compound	case	functional	Wiberg bond index of the Ti–N bond to the leaving group	IAO-derived charge of the titanium center [e]	leaving-nitrogen IAO charge [e]
the fourth transition state in the aqueous cleavage of the Ti-N bond of Ti(OH)3-NHTi(OH)3 (a cluster model of the oxidised surface of a nitride of Ti) by HO2⁻ (keeping its O-O bond)	3 further explicit waters, etchant at 1 mol/L, a path on which the metal first binds the new group; at this point: Ti-N breaks	ωB97M-V/SMD//B3LYP-D4	0.09	1.45	-0.92